Ti5C4 in I4/m was studied in GGA-PBEsol, where its density of states within about 0.2 eV of the Fermi level equals 0.293 states/eV per atom.
Within TM, ScTiSnN in P6̄m2 is found to have a density of states within about 0.2 eV of the Fermi level of 0.502 states/eV per atom.
Ca2LaPt2PdSn3 in Amm2 was studied in GGA-PBEsol, where its density of states within about 0.2 eV of the Fermi level equals 0.507 states/eV per atom, its shear modulus (Hill average) equals 40.22 GPa, its Young's modulus (Hill average) equals 105.0 GPa, its Poisson's ratio (Hill average) equals 0.306, its longitudinal speed of sound in a polycrystal equals 4.012 km/s and its transverse speed of sound in a polycrystal equals 2.121 km/s.
MnSi in Pm3̄m was studied in HSE, where its density of states within about 0.2 eV of the Fermi level equals 0.645 states/eV per atom and its mean Fermi velocity equals 6.212 10⁵ m/s.
CuSnSb in P3m1 was studied in GGA-PBEsol, where its density of states within about 0.2 eV of the Fermi level equals 0.415 states/eV per atom and its mean Fermi velocity equals 10.45 10⁵ m/s.
Within optB88-vdW, Pd₂CuSn in P4/mmm (P = 2 GPa) is found to have a density of states within about 0.2 eV of the Fermi level of 0.427 states/eV per atom and a mean Fermi velocity of 6.561 10⁵ m/s.
W₂Co₃PtNi₂ in Pmm2 (uniaxial strain ε = -0.75% along [001]) was studied in N12, where its density of states within about 0.2 eV of the Fermi level equals 0.808 states/eV per atom, its energy relative to the unstrained cell equals 0.602 meV/atom and its uniaxial stress, positive in tension equals -1.825 GPa.
Zr₄NiIrGe₂Si₂ in Cm was studied in HSE, where its density of states within about 0.2 eV of the Fermi level equals 0.373 states/eV per atom.
Ir7In in Fm-3m was studied in LDA (remark: doubtful), where its density of states within about 0.2 eV of the Fermi level equals 0.781 states/eV per atom.
Mg₃Cu₂Zn in Cmmm was studied in r²SCAN, where its density of states within about 0.2 eV of the Fermi level equals 0.287 states/eV per atom.
MoCr₂Ge in Ama2 was studied in LDA, where its density of states within about 0.2 eV of the Fermi level equals 0.727 states/eV per atom.
Within optB86b-vdW, VMo₅N₃ in P3m1 is found to have a density of states within about 0.2 eV of the Fermi level of 0.636 states/eV per atom.
Te₃As₄ in R3̄m (biaxially strained by +2.4% in the (0001) plane, cell otherwise fixed) was studied in r2SCAN+D4, where its density of states within about 0.2 eV of the Fermi level equals 0.065 states/eV per atom.
Nb3Mn2Ag in P4/mmm was studied in rev-vdW-DF2, where its density of states within about 0.2 eV of the Fermi level equals 0.685 states/eV per atom.
Within OFR2, BiTe in F4̄3m (remark: doubtful) is found to have a density of states within about 0.2 eV of the Fermi level of 0.838 states/eV per atom and a mean Fermi velocity of 6.134 10⁵ m/s.
Within PBEsol+D3(BJ), Au₂CdGeTe₄ in Amm2 is found to have a density of states within about 0.2 eV of the Fermi level of 0.452 states/eV per atom.